First-principles data

## isolated system of one neutral boron atom and one neutral magnesium atom, lowest electronic state found, unrestricted calculation
scalar-relativistic r²SCAN results
remark: spin-contaminated, so the true ground state's may differ
number of unpaired electrons (n_α − n_β) at r = 2 Å: 1
number of unpaired electrons (n_α − n_β) at r = 2.2 Å: 1

## gas-phase reaction Mo(C6H6)(CO)3 → Mo(CO)3 + C6H6
PBE0-D3(BJ) results
remark: not checked against measurements
ΔH_r(T = 298 K): 250.0 kJ/mol
molar reaction entropy at 298 K, 1 bar: 169 J/(mol K)

## CCCCC* → CCC* + C2* step on the Si-terminated IrSi(011) surface, indexed with b < a < c
rev-vdW-DF2 results
remark: this method missed its lab check
activation energy (E_a) relative to the adsorbed reactant state: 1.33 eV

## Hf2Si2O5N2 glass, reaction Si-N + NH3 → Si-NH2 + H-N of one molecule with one Si-N bond, cleavage of one typical 1.72 Å bond between the attacked Si (bonded to 2 O, 2 N) and N (bonded to 3 Si, at 109° and 128° to the cleaved bond)
r²SCAN+rVV10 results
remark: not checked against measurements; a learned potential made the glass; the search is unsure in glasses with a metal
encounter complex energy relative to the infinitely separated molecule and glass: 0.26 eV

## densified a-SiO2, one H2O molecule, most stable location in one simulation box, center-to-nearest-atom distance in undisturbed glass: 1.6 Å, shortest contact: H···O 1.64 Å
PBE0-D3(BJ) on r²SCAN+rVV10 geometries results
remark: not checked against measurements; the glass is a bond-switching model
binding energy of the dissolved species in the host (free gas as zero, negative if bound): -0.54 eV

## silylation channel of the gas-phase GeCl4 + SiH4 reaction leading to GeCl3SiH3 + HCl
ωB97M-V//ωB97X-D3(BJ) results
remark: not checked against measurements
ΔH_r(T = 298 K): 36.2 kJ/mol
ΔG_r at 1 bar and 100 °C: 28.4 kJ/mol
ΔG_r at 1 bar and 200 °C: 26.6 kJ/mol
ΔG_r at 1 bar and 300 °C: 24.7 kJ/mol
ΔG_r at 1 bar and 400 °C: 22.8 kJ/mol

## GaN (space group P63mc), N vacancy at the I2 stacking fault on (0001), charge +1
PBEsol on r²SCAN geometries results
remark: not checked against measurements
dopant segregation energy at the site closest to the fault plane, taken from the side of the polar fault with the lower dopant energy, negative values meaning segregation is favored: 0.054 eV
dopant segregation energy at the most favorable site near the fault, taken from the side of the polar fault with the lower dopant energy, negative values meaning segregation is favored: 0.022 eV

## NH2/NH-terminated amorphous Si3N4 (4.3 NH2/nm², 4.3 NH/nm²), reaction N-H* + HfCl4 → N-HfCl3* + HCl at a full inhibitor layer of acetic acid (bound by AcOH + NH2* → C2H3O2* + NH3; 4.3 per nm²), less one molecule per cell,, lateral cell area 1.16 nm², under 10 Pa of gas
transition-state theory on rev-vdW-DF2//r²SCAN+rVV10 results
remark: not checked against measurements; its edge-sharing tetrahedra may be unusually reactive; one patch of a glass that a learned potential made; the slab has a lower form; with estimated vibrations
k_B T² d ln k/dT for the reaction from the adsorbed state at 250 °C: 1.50 eV
log10 of the rate constant from the adsorbed state in s⁻¹ at 250 °C: -1.4
log10(k_rev/s⁻¹) at 250 °C: 12.3
log10 of the reactive sticking probability at 250 °C: -1.6

## a-InGaZnO4 cooled at a rate of 3 × 10¹² K/s, hydroxyl's O at interstitial H (charge +1)
r²SCAN ΔSCF results
remark: a learned potential made the glass; without the cell's charged background, about 0.2 eV higher per unit of positive charge; some sites include a lasting rearrangement of the glass
average O 1s binding energy shift of 26 sites with respect to the O average in the defect-free film: 1.27 eV
O 1s BE shift vs. the defect-free film's O mean (lowest of 26 sites): 0.74 eV
highest O 1s core-level shift among 26 sites, relative to the mean O 1s binding energy of the defect-free film: 1.81 eV
mean O 1s binding-energy shift of the 4 sites coordinated by 2 In and 1 Zn, referenced to the mean for O in the defect-free film: 1.52 eV
mean O 1s binding-energy shift of the 3 sites coordinated by 1 In and 1 Ga, referenced to the mean for O in the defect-free film: 1.17 eV
average O 1s binding energy shift of the 3 O atoms coordinated by 1 In, 1 Ga and 1 Zn, with respect to the O average in the defect-free film: 1.15 eV

## polar orthorhombic (Pca21) ZrO2 with Ba on 9.38% of the cation sites and compensating vacancies on 4.69% of the O sites, stress-free, one quasi-random Zr29Ba3O61 cell
r²SCAN+rVV10 results
remark: not checked against measurements; the polar phase is strongly distorted
bulk modulus (Voigt–Reuss–Hill average): 171 GPa
Hill shear modulus, G_H: 70 GPa

## Pca2₁ ZrO2 with 12.5% Ta on cation sites and 6.25% N on anion sites, σ = 0, Zr28Ta4O60N4 SQS (one configuration), lowest path found for P reversal of 32 f.u., no constraint on the path
DFT (r2SCAN) results
remark: not checked against measurements
ferroelectric switching barrier: 38.7 meV per formula unit

## LuPdIn (space group P-62m)
LAK results
remark: not checked against measurements
spin-summed Fermi surface area: 19.7 Å⁻²
Fermi velocity averaged over the Fermi surface: 5.54 ×10⁵ m/s
density of states at the Fermi level: 0.629 states/(eV atom)